Relaxed structures from a DFT study of the reaction Ca-O + HF → Ca-F + H-O of one molecule with one Ca-O bond in amorphous CaMgSi2O6

They can include metastable forms, forms that only their symmetry keeps from distorting, and reference structures, such as a clean host or a free molecule. Many lattices were held, and may come from another functional. Learned potentials proposed many of the starting structures, and made any amorphous part.

A cell of the film after the reaction (11 Ca, 1 F, 1 H, 11 Mg, 66 O and 22 Si atoms), relaxed in r2SCAN+rVV10:
112
Lattice="11.6196 -0.3585 -0.2594 -0.3562 11.3331 -0.1725 -0.2551 -0.1723 10.9692" pbc="T T T"
Mg 7.967 2.247 -0.174
O 8.664 7.311 -0.204
Mg 4.07 7.888 -0.056
O 10.832 9.002 -0.112
O 0.391 1.99 -0.04
Si 3.248 5.099 -0.043
O 11.099 6.452 0.126
Si 7.437 10.408 0.159
Ca 4.418 0.397 0.425
F 6.112 1.926 0.427
O 2.359 6.335 0.415
Si 10.125 7.713 0.541
O 2.661 9.238 0.53
O 5.981 10.676 0.744
Ca 10.691 -0.272 0.786
Si 1.633 2.63 0.803
O 4.536 4.98 0.943
O 2.493 1.401 1.331
O 8.447 9.877 1.288
O 8.872 4.761 1.45
Mg 0.844 6.292 1.675
O 8.211 2.211 1.931
O 1.065 3.749 1.866
O 9.834 7.627 2.138
O 4.144 7.987 2.093
Si 2.661 8.819 2.106
Mg 6.816 0.859 2.263
Si 5.001 4.565 2.429
Si 8.117 3.742 2.454
O 6.488 4.052 2.451
O 1.486 7.85 2.629
Mg 8.217 8.611 2.679
O 4.943 0.952 2.761
O 6.68 7.572 2.818
Mg 2.168 0.411 2.998
O 0.234 0.469 2.996
O 3.982 3.451 3
Mg 9.57 5.846 3.025
O 2.745 10.079 3.108
O -0.151 5.532 3.242
Si 5.186 7.389 3.223
Si 0.329 3.996 3.316
O 10.919 2.464 3.383
O 4.821 5.806 3.493
O 6.711 11.033 3.722
Si 4.43 2.089 3.783
Si 11.119 0.918 3.941
O 8.644 4.239 3.904
O 9.62 0.361 4.109
O 3.103 1.396 4.43
Ca 4.526 10.63 4.409
O 1.473 3.937 4.483
O 8.502 9.286 4.542
O 4.707 8.16 4.607
Si 8.037 10.903 4.615
Ca 0.521 7.831 4.684
O 9.803 6.909 4.816
O 5.52 2.45 4.919
Si 9.532 8.358 5.492
O 0.353 1.258 5.57
O 10.928 9.116 5.632
Ca 5.602 4.627 5.762
O 1.77 6.376 5.848
Mg 2.061 2.129 5.855
Si 1.412 4.831 5.861
Ca 9.074 4.794 5.988
O 7.22 6.181 6.016
Mg 6.655 1.498 6.249
Si 4.608 7.888 6.231
O 8.094 0.116 6.263
O -0.1 4.619 6.5
O 3.332 8.853 6.617
O 5.108 0.268 6.728
O 2.467 3.956 6.739
O 7.533 3.295 6.817
O 4.428 6.399 6.775
O 6.029 8.489 6.808
O 8.671 8.272 6.913
Si 7.266 7.415 7.001
Ca 0.056 11.144 7.223
O 2.602 1.016 7.468
Si 4.046 0.386 7.915
O 5.304 3.799 7.929
Mg 2.76 6.151 7.854
O 9.937 5.022 8.136
Si 2.7 9.087 8.142
Si -0.198 4.864 8.167
O 1.136 9.37 8.188
Si 6.814 3.231 8.272
Ca 8.369 -0.24 8.43
O 7.127 6.837 8.539
O 10.54 0.518 8.566
Ca 3.163 3.092 8.617
O 0.968 5.859 8.633
O 6.897 1.639 8.675
O 3.534 10.379 8.685
O 0.078 3.344 8.798
O 3.053 7.795 9.037
H 5.552 1.477 9.141
O 4.507 1.362 9.186
Mg 5.587 5.367 9.291
Si 10.774 1.902 9.373
O 3.63 5.167 9.463
O 7.134 4.086 9.623
O 7.106 9.213 9.796
O 9.482 2.594 9.996
Si 7.057 7.596 10
Ca 0.722 7.873 9.986
Ca 9.168 4.85 10.26
O 5.65 7.036 10.532
O 8.321 0.171 10.67
O 2.289 3.432 10.795

A cell of the film after the reaction (11 Ca, 1 F, 1 H, 11 Mg, 66 O and 22 Si atoms), relaxed in r2SCAN+rVV10:
112
Lattice="11.088 0.1315 -0.0859 0.1292 11.3182 0.2728 -0.0881 0.2735 10.9862" pbc="T T T"
O 2.782 0.169 0.237
Ca 7.35 5.265 0.262
O 8.852 7.242 0.554
O 1.848 8.922 0.776
O 5.525 10.375 0.948
O 1.831 3.909 1.025
O 5.142 7.727 0.95
O 9.423 4.828 1.09
O 0.379 6.385 1.152
O 9.289 9.747 1.232
O 6.811 2.594 1.261
Mg 4.168 0.692 1.469
Si 9.931 6.339 1.473
O 4.314 4.962 1.886
Mg 2.375 5.742 1.928
Si 5.254 9.028 1.914
O 3.171 2.061 2.431
Si 1.933 3.094 2.407
Si 2.227 8.908 2.461
O 3.785 9.43 2.464
O 6.903 5.344 2.552
O 0.488 2.282 2.657
Si 6.578 2.104 2.821
O 5.711 0.721 2.886
Ca 10.245 10.655 2.898
Si 5.415 4.862 3.034
O 2.057 7.415 3.009
O 9.673 6.519 3.072
O 6.326 8.933 3.107
O 1.341 10.054 3.127
Ca 8.948 4.135 3.195
O 8.039 2.053 3.477
O 5.648 3.276 3.526
O 1.975 4.326 3.515
Ca 7.533 7.049 3.996
Si 0.28 2.02 4.279
O 10.543 0.774 4.439
Ca 4.008 1.546 4.449
O 5.066 5.774 4.371
Mg 6.566 10.496 4.376
Ca 0.398 6.825 4.524
O 10.436 3.363 4.725
O 10.676 9.037 4.747
O 8.498 10.543 4.827
O 1.73 1.835 4.959
O 3.584 10.706 5.003
Mg 8.691 1.111 5.077
F 8.323 5.082 5.168
O 3.982 8.035 5.165
Mg 2.313 3.912 5.387
Ca 1.336 10.602 5.374
O 6.4 1.178 5.535
Si 4.266 6.479 5.645
Si 9.345 9.354 5.617
O 8.307 8.151 5.83
Si 4.159 9.485 5.845
O 2.79 5.837 5.942
O 3.995 3.153 6.001
H 7.237 4.545 5.958
O 5.713 9.795 6.192
Mg 10.183 4.161 6.421
Si 6.771 2.406 6.539
O 6.586 4.037 6.546
O 10.471 6.132 6.8
O 8.339 2.159 6.865
O 5.324 6.589 6.878
O 1.105 3.618 6.952
O 10.042 9.955 7.028
O 3.215 9.51 7.205
Si 4.28 2.987 7.549
Mg 6.122 11.236 7.501
Ca 6.887 8.145 7.578
O 5.644 2.012 7.723
Ca 1.538 5.843 7.92
O 7.697 10.287 8.024
O 3.047 2.026 8.157
Si 1.554 2.821 8.281
O 9.617 4.276 8.307
Mg 6.031 5.307 8.268
Si 9.637 5.94 8.251
Si 9.239 10.282 8.414
O 4.371 4.271 8.462
O 8.06 6.365 8.459
O 9.517 0.439 8.68
O 0.646 1.552 8.686
O 1.684 7.969 8.744
Si 2.885 9.005 8.706
Mg 8.584 2.754 8.845
O 5.321 10.957 9.303
O 1.709 3.957 9.39
O 10.735 6.356 9.392
O 4.218 8.397 9.428
O 2.415 10.393 9.478
Mg 3.69 0.766 9.559
O 9.594 9.214 9.618
Si 10.607 1.143 9.653
O 6.985 3.507 9.776
O 5.419 6.152 10.09
O 9.857 2.353 10.343
O 7.053 0.879 10.413
Mg 0.964 7.428 10.501
O 7.209 9.422 10.542
Si 4.374 7.268 10.628
Si 6.332 10.784 10.55
O 4.748 2.109 10.728
Si 6.362 2.349 10.731
Ca 3.622 4.3 10.723
Ca 10.957 4.355 10.668
O 2.898 6.644 10.943
Si 8.744 9.092 11.047
Si 1.813 10.643 11.007
O 0.31 11.22 10.976

A cell of the film after the gas was taken out (11 Ca, 11 Mg, 66 O and 22 Si atoms), relaxed in r2SCAN+rVV10:
110
Lattice="11.088 0.1315 -0.0859 0.1292 11.3182 0.2728 -0.0881 0.2735 10.9862" pbc="T T T"
O 2.767 0.257 0.244
Si 8.769 8.737 0.258
Ca 7.063 5.141 0.502
O 8.648 7.153 0.736
O 1.778 9.014 0.751
O 0.227 6.477 0.875
O 9.375 4.74 1.024
O 5.214 7.764 0.962
O 5.44 10.435 0.952
O 1.72 4.005 1.054
O 6.897 2.581 1.35
Si 9.894 6.232 1.42
Mg 4.127 0.806 1.501
O 9.292 9.504 1.521
O 4.926 4.804 1.65
Mg 2.054 5.922 1.667
Si 5.201 9.085 1.912
Si 2.146 8.952 2.417
O 3.12 2.202 2.465
Si 1.849 3.206 2.451
O 3.72 9.399 2.458
O 0.411 2.356 2.735
O 5.678 0.74 2.915
Si 6.625 2.065 2.898
O 7.103 5.383 2.947
O 1.908 7.451 2.914
Ca 10.26 10.776 2.935
O 9.858 6.331 3.04
Si 5.562 4.832 3.122
O 6.291 9.085 3.094
O 1.324 10.127 3.121
Ca 9.029 4.029 3.154
Ca 7.846 7.463 3.439
O 8.111 1.924 3.497
O 1.869 4.449 3.537
O 5.752 3.251 3.638
O 4.748 5.691 4.248
Si 0.275 2.018 4.357
O 10.608 0.735 4.539
Ca 4.017 1.589 4.494
Mg 6.572 10.585 4.457
Ca 0.506 6.716 4.596
O 10.714 9.002 4.738
O 10.317 3.265 4.838
O 1.746 1.944 4.982
O 8.534 10.514 4.976
O 3.576 10.746 5.033
O 3.951 8.084 5.112
Mg 8.732 1.095 5.191
Mg 2.373 3.987 5.381
Ca 1.355 10.505 5.379
O 6.425 1.178 5.548
Si 4.166 6.501 5.564
O 8.297 8.02 5.555
Si 9.366 9.22 5.608
O 2.657 5.943 5.92
Si 4.149 9.507 5.854
O 4.013 3.198 6.035
O 5.704 9.818 6.207
Mg 10.416 4.011 6.545
Si 6.79 2.428 6.579
O 10.438 6.011 6.601
O 6.711 4.004 6.655
O 5.213 6.555 6.79
O 8.313 1.969 7
O 1.24 3.664 6.993
O 9.995 9.492 7.142
O 3.193 9.486 7.211
Ca 6.854 8.038 7.292
Si 4.346 3 7.574
Mg 6.232 11.213 7.555
O 5.631 1.942 7.75
Ca 1.65 5.865 8.033
Si 9.589 5.92 8.043
Mg 6.077 5.293 8.129
O 7.696 10.057 8.131
O 3.096 2.022 8.189
O 8.05 6.385 8.202
Si 1.625 2.801 8.302
O 9.63 4.274 8.283
O 4.385 4.278 8.509
Si 9.242 10.021 8.487
O 0.613 1.567 8.566
Si 2.854 9.05 8.742
Mg 8.447 2.88 8.8
O 1.611 8.055 8.777
O 9.796 11.48 8.846
O 10.666 6.389 9.173
O 5.375 10.958 9.333
Si 10.571 1.109 9.509
O 1.709 3.903 9.451
O 4.163 8.445 9.476
O 2.414 10.471 9.478
Mg 3.758 0.783 9.587
O 9.639 9.074 9.847
O 6.953 3.54 9.884
O 5.562 6.29 9.981
O 9.753 2.297 10.157
Mg 0.325 7.777 10.208
O 7.081 0.888 10.495
Ca 10.866 4.349 10.514
Si 4.457 7.283 10.618
Si 6.329 10.822 10.615
O 7.24 9.495 10.705
O 4.781 2.114 10.82
Si 6.393 2.357 10.825
Ca 3.636 4.288 10.783
O 3.055 6.561 10.989
Si 1.799 10.736 11.002
O 0.296 11.322 10.97

A cell of the film after the reaction (11 Ca, 1 F, 1 H, 11 Mg, 66 O and 22 Si atoms), relaxed in r2SCAN+rVV10:
112
Lattice="11.088 0.1315 -0.0859 0.1292 11.3182 0.2728 -0.0881 0.2735 10.9862" pbc="T T T"
O 2.775 0.099 0.368
O 8.634 7.315 0.524
Ca 7.163 5.289 0.734
O 5.083 7.893 0.834
Mg 1.875 6.382 0.968
O 1.964 8.839 0.975
O 5.539 10.484 0.985
O 9.134 9.908 1.146
O 1.708 4.412 1.249
Si 9.967 6.582 1.239
O 6.695 2.783 1.256
O 9.458 5.041 1.356
Mg 4.162 0.766 1.517
O 5.087 5.116 1.733
Si 5.35 9.088 1.912
O 2.995 2.223 2.184
Si 1.912 3.364 2.454
O 10.45 7.27 2.587
Si 2.505 8.611 2.577
O 3.911 9.414 2.604
O 2.477 7.003 2.714
Si 6.513 2.26 2.828
O 0.389 2.816 2.845
O 5.582 0.948 2.865
O 6.46 8.876 3.012
Ca 10.306 9.798 2.967
Si 5.642 4.98 3.237
O 7.234 5.354 3.326
O 8.015 2.293 3.361
H 2.834 5.194 3.394
O 5.564 3.372 3.622
Ca 9.33 4.267 3.589
O 1.455 9.242 3.582
O 10.881 0.425 3.697
O 2.597 4.282 3.671
Si 0.221 1.788 4.162
Ca 3.951 1.756 4.427
O 4.902 5.854 4.424
Ca 0.826 6.966 4.465
Mg 6.876 9.557 4.747
Mg 8.528 1.129 4.79
F 0.311 4.823 4.751
O 1.631 1.896 4.924
O 8.626 10.491 4.918
O 10.076 2.458 5.021
O 10.63 8.771 5.105
O 3.518 10.872 5.085
O 3.866 8.157 5.207
Ca 1.297 10.497 5.439
Mg 1.972 3.94 5.547
Ca 7.249 6.083 5.608
O 6.653 1.384 5.669
Si 4.155 6.591 5.695
Si 9.311 9.288 5.829
Si 4.064 9.624 5.895
O 2.684 5.968 6.034
O 8.028 8.297 5.99
O 3.746 3.243 6.122
O 9.228 5.119 6.206
O 5.612 9.826 6.332
O 6.498 4.163 6.613
Si 6.834 2.614 6.732
Mg 10.037 3.391 6.733
O 5.267 6.682 6.882
O 0.953 3.524 7.22
O 3.047 9.609 7.221
O 10.018 9.968 7.2
O 8.327 2.352 7.323
Mg 6.097 11.424 7.463
Si 4.203 3.076 7.624
O 5.549 2.095 7.762
Si 9.312 5.666 7.763
O 10.623 6.592 7.977
O 7.852 6.308 8.11
Ca 6.573 8.256 8.079
O 7.62 10.419 8.061
Ca 1.977 5.779 8.242
O 3.004 2.079 8.312
Mg 6.073 5.235 8.362
Si 1.504 2.781 8.537
Si 9.132 10.383 8.492
O 4.237 4.382 8.563
O 9.63 4.32 8.689
Si 2.831 9.036 8.723
O 1.64 7.992 8.793
O 9.496 0.415 8.922
O 0.642 1.482 8.969
Mg 8.524 2.789 9.216
Mg 10.92 7.871 9.318
O 4.253 8.428 9.256
O 5.253 11.054 9.304
Mg 3.596 0.769 9.638
O 9.444 9.17 9.618
O 2.398 10.346 9.615
O 1.647 3.895 9.683
O 6.841 3.645 9.825
Si 10.594 1.059 9.927
O 5.819 6.487 9.959
O 6.994 1.03 10.396
Si 4.559 7.333 10.49
O 7.082 9.524 10.453
O 9.867 2.284 10.627
O 3.197 6.478 10.626
Si 6.262 10.935 10.551
O 4.656 2.134 10.769
Si 6.244 2.467 10.768
Ca 10.811 4.343 10.817
Ca 3.622 4.255 11.024
O 11.052 6.896 11.048
Si 8.549 9.166 11.076
Si 1.845 10.534 11.169
O 0.315 11.06 11.156

A cell of the film with the gas or its products, at a minimum along the reaction's path (11 Ca, 1 F, 1 H, 11 Mg, 66 O and 22 Si atoms), relaxed in r2SCAN+rVV10:
112
Lattice="10.9165 -0.1221 -0.0619 -0.1246 11.3665 -0.1936 -0.0607 -0.1931 11.0046" pbc="T T T"
Mg 10.401 2.557 0.035
O 2.145 9.857 -0.019
H 4.906 3.111 0.091
Mg 2.372 7.913 0.234
O 8.126 8.448 0.25
O 9.021 5.833 0.414
Ca 9.727 10.257 0.496
O 9.161 1.175 0.664
Si 7.577 1.081 0.942
O 3.711 0.641 0.958
Ca 2.502 2.734 1.066
O 4.654 3.754 1.09
Si 8.437 7.12 1.143
Ca 5.861 8.545 1.145
Si 2.501 10.866 1.184
O 6.918 2.506 1.361
O 4.046 7.043 1.39
Ca 0.185 5.796 1.528
O 10.773 3.42 1.844
O 1.223 0.236 1.921
O 7.219 -0.042 2.042
O 7.121 6.912 2.023
O 1.612 7.49 1.968
Si 5.766 3.305 2.158
O 9.725 7.42 2.183
O 3.118 10.082 2.462
Si 2.963 6.832 2.602
O 9.773 9.986 2.814
Ca 5.126 -0.078 2.971
O 6.464 4.527 2.953
O 2.647 5.328 3.051
O 2.092 2.271 3.298
O 5.079 2.327 3.299
Si 10.26 2.997 3.321
O 5.808 8.955 3.343
Si 1.182 0.946 3.442
Si 9.913 8.505 3.383
O 10.517 1.371 3.548
O 8.641 3.163 3.538
Mg 7.033 7.07 3.914
O 3.366 7.848 3.893
Ca 8.517 0.26 4.003
Mg 1.918 9.394 3.962
Mg 2.054 3.97 4.243
Si 7.512 4.167 4.163
O 0.288 8.278 4.342
O 8.602 8.219 4.376
Si 4.716 8.594 4.458
O 1.57 -0.05 4.627
O 0.069 3.894 4.6
O 6.356 0.706 4.79
O 8.013 5.526 4.836
Si 5.538 2.101 4.907
O 6.577 3.32 5.183
O 5.468 7.328 5.267
O 4.523 9.897 5.379
O 8.076 10.352 5.808
O 4.296 1.943 5.879
Si 8.619 8.835 5.909
O 0.957 6.503 6.038
O 1.953 9.12 5.965
O 2.399 4.201 6.121
Mg 6.152 10.815 6.08
O 8.896 1.932 6.226
Si 0.705 8.17 6.214
Mg 10.566 3.26 6.413
O 10.164 8.915 6.408
Ca 2.772 11.09 6.468
Si 2.1 5.628 6.819
Mg 8.268 5.923 6.808
O 3.502 6.453 6.815
Si 5.068 6.797 6.772
O 7.769 7.83 6.786
O 6.145 5.585 7.024
Mg 3.504 3.007 7.308
Ca 9.947 0.04 7.359
Si 8.171 2.682 7.463
O 8.952 4.137 7.545
O 0.454 2.176 7.703
O 6.598 3.047 7.701
O 5.315 7.958 7.875
O 0.849 7.976 7.982
O 6.244 0.105 8.073
O 0.875 11.187 8.209
Si 5.963 4.44 8.261
O 1.494 5.115 8.252
O 2.951 1.486 8.397
O 4.388 4.332 8.461
O 3.395 9.796 8.476
O 9.358 6.663 8.605
O 8.438 1.645 8.74
Si 1.366 1.377 8.784
O 8.43 10.458 8.848
Ca 7.514 8.398 9.047
Si 7.496 0.296 9.068
Si 10.689 7.443 9.099
Si 4.318 8.597 9.059
Mg 1.468 9.618 9.09
O 6.777 5.075 9.495
Mg 8.803 4.999 9.612
O 3.498 7.377 9.723
Ca 4.538 0.227 9.787
Si 1.013 4.979 9.789
O 10.568 8.817 9.894
O 10.551 4.043 9.964
F 4.939 2.388 10.133
O 5.429 9.213 10.073
O 0.657 6.578 10.216
O 1.067 1.713 10.348
O 6.797 0.48 10.533
Ca 4.299 5.345 10.596
O 2.128 4.58 10.872

A cell of the film with the gas or its products, at a minimum along the reaction's path (11 Ca, 1 F, 1 H, 11 Mg, 66 O and 22 Si atoms), relaxed in r2SCAN+rVV10:
112
Lattice="10.9165 -0.1221 -0.0619 -0.1246 11.3665 -0.1936 -0.0607 -0.1931 11.0046" pbc="T T T"
O 2.219 9.829 -0.061
Mg 10.526 2.582 0.066
Mg 2.405 7.894 0.205
O 8.106 8.43 0.261
O 9.011 5.819 0.407
Ca 9.622 10.301 0.444
O 9.15 1.308 0.609
Si 7.57 1.295 0.938
Ca 2.806 2.75 0.946
O 3.768 0.576 0.959
Si 8.402 7.092 1.14
Ca 5.819 8.552 1.142
Si 2.529 10.821 1.167
O 6.92 2.738 1.324
O 4.594 4.099 1.446
O 3.991 7.089 1.421
Ca 0.221 5.823 1.566
O 1.235 0.172 1.876
O 10.736 3.473 1.857
O 7.238 0.163 2.037
O 7.057 6.887 1.991
O 1.575 7.644 1.963
Si 5.79 3.477 2.233
O 9.662 7.353 2.221
O 3.133 10.069 2.464
Si 2.884 6.917 2.616
O 9.66 9.942 2.794
Ca 5.136 -0.036 2.917
O 2.411 5.449 3.038
O 2.131 2.268 3.191
O 6.575 4.59 3.166
O 5.21 2.355 3.321
Si 10.273 2.951 3.304
O 5.747 9.076 3.289
Si 1.228 0.938 3.366
Si 9.832 8.475 3.386
O 10.555 1.328 3.473
O 8.653 3.025 3.585
Mg 7.068 6.766 3.903
O 3.358 7.862 3.922
Mg 1.868 9.388 3.91
Ca 8.513 0.263 4.004
Mg 2.037 3.965 4.148
Si 7.616 4.054 4.307
O 0.22 8.289 4.345
O 8.525 8.135 4.385
Si 4.738 8.605 4.43
O 1.612 -0.034 4.577
O 0.08 3.829 4.595
O 6.355 0.638 4.818
Si 5.585 2.054 4.918
O 8.183 5.392 4.977
O 5.499 7.288 5.199
O 6.654 3.22 5.302
O 4.548 9.813 5.47
O 4.301 1.919 5.837
Si 8.564 8.757 5.914
O 1.9 9.128 5.932
O 8.053 10.284 5.852
O 2.399 4.233 6.038
O 0.911 6.503 6.034
Mg 6.149 10.768 6.118
O 8.949 1.895 6.23
Si 0.666 8.171 6.201
Mg 10.597 3.212 6.388
O 10.108 8.85 6.432
Ca 2.791 11.045 6.426
Si 5.06 6.799 6.716
Si 2.084 5.641 6.775
O 3.493 6.452 6.802
O 7.758 7.735 6.818
Mg 8.456 5.904 6.879
O 6.005 5.485 6.983
Mg 3.378 2.949 7.156
Ca 9.925 -0.029 7.407
Si 8.239 2.63 7.483
O 9.01 4.085 7.591
O 0.522 2.173 7.673
O 6.673 2.995 7.784
O 5.332 7.941 7.831
O 0.865 7.984 7.978
O 6.279 0.086 8.103
Si 6.023 4.404 8.235
O 1.547 5.097 8.225
O 0.866 11.173 8.221
O 2.976 1.435 8.307
O 4.447 4.039 8.542
O 3.416 9.772 8.457
O 9.416 6.625 8.613
O 8.517 1.569 8.723
Si 1.402 1.357 8.762
Si 4.354 8.583 9.039
O 8.405 10.442 9.026
Si 7.498 0.302 9.133
Si 10.725 7.445 9.11
Ca 7.509 8.364 9.063
Mg 1.495 9.613 9.085
H 4.394 3.232 9.331
O 6.789 5.116 9.445
Mg 8.858 4.963 9.628
O 3.592 7.341 9.733
Ca 4.534 0.238 9.783
Si 1.089 4.991 9.78
O 10.574 8.814 9.908
O 10.63 4.059 9.976
O 5.473 9.222 10.035
O 0.722 6.59 10.206
O 1.164 1.728 10.322
F 4.412 2.47 10.271
O 6.746 0.685 10.533
O 2.228 4.609 10.833
Ca 4.416 5.347 10.791

A cell of the film after the reaction (11 Ca, 1 F, 1 H, 11 Mg, 66 O and 22 Si atoms), relaxed in r2SCAN+rVV10:
112
Lattice="10.9165 -0.1221 -0.0619 -0.1246 11.3665 -0.1936 -0.0607 -0.1931 11.0046" pbc="T T T"
Mg 10.458 2.614 -0.007
O 2.226 9.803 -0.032
Mg 2.398 7.826 0.178
O 8.081 8.448 0.211
O 9.036 5.85 0.394
Ca 9.533 10.328 0.403
H 4.001 1.264 0.59
O 9.11 1.353 0.596
Si 7.528 1.311 0.921
O 3.98 0.35 1.066
Ca 2.491 3.108 1.124
Si 8.408 7.125 1.105
Ca 5.772 8.485 1.079
Si 2.548 10.736 1.224
O 6.842 2.733 1.289
O 4.521 4.107 1.432
O 3.991 7.041 1.39
Ca 0.189 5.87 1.571
O 10.848 3.465 1.815
O 1.362 0.257 1.88
O 7.242 0.168 2.025
O 7.078 6.893 1.958
O 1.59 7.614 1.954
Si 5.721 3.474 2.207
O 9.671 7.44 2.167
O 3.15 10.009 2.517
Si 2.896 6.865 2.588
O 9.723 10.014 2.764
Ca 5.093 11.226 2.852
O 2.412 5.387 2.994
O 6.529 4.595 3.096
O 2.167 2.3 3.293
O 5.192 2.342 3.315
Si 10.318 2.996 3.273
O 5.776 8.951 3.269
Si 1.267 0.968 3.397
Si 9.865 8.538 3.35
O 10.593 1.37 3.456
O 8.693 3.122 3.494
Mg 7.059 6.916 3.866
O 3.36 7.794 3.916
Mg 1.885 9.357 3.936
Ca 8.563 0.336 4
Mg 2.062 3.995 4.241
Si 7.615 4.128 4.213
O 8.549 8.226 4.341
O 0.233 8.299 4.319
Si 4.728 8.562 4.414
O 1.611 -0.047 4.579
O 0.094 3.877 4.579
O 6.403 0.684 4.826
Si 5.613 2.099 4.912
O 8.153 5.48 4.88
O 6.705 3.264 5.24
O 5.502 7.295 5.216
O 4.556 9.858 5.36
O 8.1 10.351 5.825
O 4.358 1.97 5.871
Si 8.601 8.821 5.879
O 1.931 9.129 5.932
O 0.968 6.525 6.03
O 2.409 4.223 6.115
Mg 6.178 10.776 6.081
O 8.962 1.933 6.196
Si 0.688 8.183 6.21
Mg 10.613 3.266 6.391
O 10.14 8.891 6.404
Ca 2.766 11.087 6.399
Si 5.101 6.795 6.736
Si 2.117 5.656 6.808
Mg 8.317 5.93 6.827
O 3.536 6.449 6.808
O 7.757 7.819 6.766
O 6.134 5.55 7.007
Mg 3.514 3.009 7.275
Ca 9.953 0.037 7.396
Si 8.229 2.682 7.431
O 8.998 4.139 7.53
O 0.497 2.187 7.678
O 6.662 3.023 7.742
O 5.339 7.976 7.82
O 0.847 8.018 7.975
O 6.318 0.097 8.059
O 2.977 1.442 8.29
Si 6 4.42 8.26
O 1.532 5.166 8.251
O 1 -0.16 8.434
O 3.397 9.775 8.437
O 4.449 4.193 8.534
O 9.356 6.701 8.589
O 8.519 1.627 8.69
Si 1.407 1.4 8.77
Ca 7.494 8.421 9.013
Si 4.346 8.593 9.024
O 8.425 10.495 9.024
Si 7.522 0.353 9.106
Si 10.667 7.515 9.086
Mg 1.483 9.64 9.101
O 6.814 5.101 9.467
Ca 4.582 0.233 9.591
Mg 8.827 5.022 9.598
O 3.596 7.349 9.716
Si 1.017 5.074 9.776
O 10.585 4.098 9.933
O 10.548 8.892 9.876
O 5.459 9.26 10.007
O 0.639 6.664 10.195
O 1.136 1.793 10.322
O 6.73 0.711 10.492
F 3.998 2.075 10.714
Ca 4.388 5.243 10.66
O 2.123 4.779 10.892

A cell of the film with the gas or its products, at a minimum along the reaction's path (11 Ca, 1 F, 1 H, 11 Mg, 66 O and 22 Si atoms), relaxed in r2SCAN+rVV10:
112
Lattice="11.6196 -0.3585 -0.2594 -0.3562 11.3331 -0.1725 -0.2551 -0.1723 10.9692" pbc="T T T"
O 8.661 7.323 -0.205
Si 3.17 5.155 -0.078
Mg 4.048 7.813 -0.081
O 10.845 8.987 -0.144
Ca 4.352 0.144 0.1
O 11.093 6.445 0.073
Si 7.522 10.494 0.078
O 2.287 6.429 0.299
Si 10.133 7.701 0.51
O 2.778 9.316 0.518
O 6.097 11.051 0.538
F 4.877 2.434 0.699
Ca 10.77 -0.311 0.779
Si 1.628 2.662 0.762
O 4.313 5.101 1.06
H 4.01 2.237 1.152
O 2.663 1.569 1.333
O 8.405 9.924 1.285
O 8.966 4.744 1.376
Mg 0.832 6.344 1.638
O 7.977 2.257 1.692
O 0.997 3.73 1.822
O 9.854 7.627 2.11
O 4.165 7.987 2.095
Si 2.712 8.862 2.094
O 6.481 4.26 2.211
Mg 6.851 0.779 2.346
Si 8.052 3.785 2.299
Si 4.975 4.632 2.445
O 1.505 7.901 2.566
Mg 8.237 8.616 2.648
O 4.998 0.919 2.841
O 6.704 7.577 2.775
O 0.371 0.599 2.913
Mg 2.317 0.487 2.989
Mg 9.568 5.823 2.984
O 4.094 3.459 3.113
O 2.786 10.101 3.117
O -0.131 5.556 3.221
Si 5.222 7.407 3.226
Si 0.323 4.009 3.294
O 10.891 2.499 3.398
O 4.854 5.838 3.551
O 6.772 10.92 3.706
O 8.555 4.189 3.793
Si 11.175 0.938 3.882
Si 4.542 2.078 3.862
O 9.691 0.287 3.952
O 1.514 3.931 4.407
O 3.194 1.409 4.487
O 8.586 9.243 4.518
Ca 4.543 10.63 4.505
Ca 0.559 7.765 4.643
O 4.777 8.191 4.608
Si 8.13 10.859 4.557
O 9.83 6.845 4.789
O 5.674 2.414 4.95
O 0.376 1.242 5.523
Si 9.588 8.295 5.474
O 10.995 9.034 5.612
Ca 5.653 4.584 5.815
Si 1.487 4.79 5.806
O 1.838 6.338 5.803
Mg 2.099 2.074 5.888
Ca 9.089 4.705 5.912
O 7.278 6.148 6.014
O 8.236 0.128 6.187
Si 4.668 7.875 6.224
Mg 6.754 1.457 6.33
O -0.035 4.573 6.426
O 3.385 8.835 6.594
O 2.534 3.914 6.692
O 5.194 0.263 6.785
O 7.537 3.317 6.835
O 4.482 6.384 6.754
O 6.091 8.462 6.813
O 8.725 8.238 6.899
Si 7.32 7.376 7.002
Ca 0.142 11.101 7.164
O 2.648 0.908 7.4
Mg 2.816 6.112 7.818
Si 4.124 0.412 7.983
O 5.342 3.762 7.979
Si -0.138 4.801 8.091
O 9.991 4.948 8.059
Si 2.755 9.065 8.116
O 1.192 9.356 8.174
Ca 8.463 -0.318 8.337
Si 6.835 3.137 8.303
O 10.619 0.49 8.48
O 7.172 6.815 8.549
O 7.134 1.573 8.635
Ca 3.206 3.042 8.644
O 1.008 5.816 8.569
O 0.185 3.282 8.707
O 3.628 10.315 8.678
O 3.07 7.757 9.006
O 4.389 1.343 9.264
Si 10.888 1.85 9.301
Mg 5.632 5.286 9.346
O 3.667 5.168 9.481
O 7.167 3.963 9.688
O 7.081 9.22 9.797
Ca 0.713 7.815 9.882
O 9.671 2.616 9.985
Si 7.053 7.599 9.998
Ca 9.203 4.848 10.175
O 5.659 7.012 10.529
O 8.563 0.131 10.568
Mg 7.906 2.021 10.592
O 2.187 3.518 10.746
O 0.248 1.706 10.86
